Calculated properties

Calculations on Cs$_{2}$SiCl$_{3}$F$_{3}$ [Fmm2] with DFT-r2SCAN (remark: doubtful: the cell and its end members may not have kept one structure) yield an energy of mixing from Cs2SiF6 and Cs2SiCl6 in the Fm-3m structure of 17.14 meV/atom.